Formula; System; Theory; Remark; Energy required for removal at the least strongly held site found, any ligands being taken from the surface [eV]
H-passivated Si(111) slab, one H per top Si atom, with 6.9 H per square nanometre adsorbed on it; removal of one surface atom as SiH4(g), 1.15 nm² cell; RPBE//r2SCAN+rVV10; "not checked against measurements; a rebuilt layer, which a real surface needn't reach; an upper bound"; 0.31